Simulation summary

MACE-MPA-0 (machine-learned potential) predicts that Mo3Al2GaSb3 (Fmm2) has a cell volume per atom of 17.3 Å³/atom.